First-principles data

When CaMg2Ga (P4/nmm) is calculated with r2SCAN, the Drude plasma frequency is 4.60 eV, the vF,rms is 6.95 ×10⁵ m/s, the ρλ is 17.0 ×10⁻¹⁶ Ω m², the min. plasma freq. is 1.69 eV, the highest plasma frequency ωp in any direction is 5.51 eV and the ρ0λ along the best axis is 11.9 ×10⁻¹⁶ Ω m².